compound & space group & theory & remark & result \\
\hline
Rb2NaInI2Cl2 & P2/m & r2SCAN & doubtful & hole effective mass (harmonic mean over directions) 1.650 m0 \\
BiCa2Cl & R-3m & r2SCAN & - & hole effective mass (harmonic mean over directions) 0.406 m0 \\
BaIS & Immm & TPSS & doubtful & hole effective mass (harmonic mean over directions) 3.812 m0 \\
AgKMgTe2 & I-4m2 & LDA & - & hole effective mass (harmonic mean over directions) 0.684 m0 \\
LiPtTaZn & F-43m & rSCAN & - & hole effective mass (harmonic mean over directions) 0.341 m0 \\
Ca3F2N2Sr & R-3m & r2SCAN & doubtful & hole effective mass (harmonic mean over directions) 2.019 m0 \\
Mo2SSe2Te & Pm & rVV10 & - & hole effective mass (harmonic mean over directions) 1.062 m0; Voigt–Reuss–Hill shear modulus 28.94 GPa; E_VRH 72.09 GPa; isotropic Poisson ratio (VRH) 0.246 \\
TaNb3N4 & Cm & optB88-vdW & doubtful & hole effective mass (harmonic mean over directions) 0.855 m0 \\
K3RbAg2Sb2 & Pm & r2SCAN & - & hole effective mass (harmonic mean over directions) 1.683 m0; frequency of the highest optical mode at Γ in the computed cell 190.0 cm⁻¹; energy relative to the composition-weighted average of Rb2AgSb and K2AgSb in their Cmcm forms 2.953 meV per atom \\
KAlSnO4 & I-4 & r2SCAN+D3(BJ)-ATM & doubtful & hole effective mass (harmonic mean over directions) 4.275 m0 \\
Cs2AgCl & P4/mmm & r2SCAN & - & hole effective mass (harmonic mean over directions) 0.369 m0 \\
NaLaTe2 & R-3m & r2SCAN+D4 & - & hole effective mass (harmonic mean over directions) 0.887 m0 \\
Cs3O4Re & I-42m & PBEsol & - & hole effective mass (harmonic mean over directions) 2.665 m0; Voigt–Reuss–Hill shear modulus 11.07 GPa; E_VRH 29.41 GPa; elastic stiffness coefficient c11 63.82 GPa; elastic stiffness coefficient c12 25.87 GPa \\
scandium niobate & C2/m & mBEEF & doubtful & hole effective mass (harmonic mean over directions) 6.351 m0 \\
Al4AsGa3P6 & R3m & r2SCAN+rVV10 & - & hole effective mass (harmonic mean over directions) 0.296 m0 \\
BeCd2Mg2Se5 & Imm2 & vdW-DF3-opt2 & - & hole effective mass (harmonic mean over directions) 0.654 m0 \\